DFT results

| crystal | system | functional | remark | average initial-state Ga 1s binding energy shift of the 37 atoms coordinated by 4 O, relative to the average over all Ga atoms [eV] | average initial-state Ga 1s binding energy shift of the 11 atoms coordinated by 5 O, relative to the average over all Ga atoms [eV] |
|---|---|---|---|---|---|
| amorphous Ga-Zn oxide (Ga:Zn = 2:1) | 48 Ga atoms, defect-free, quenched sample 3 | r2SCAN | not checked against measurements; a learned potential made the glass | 0.04 | -0.13 |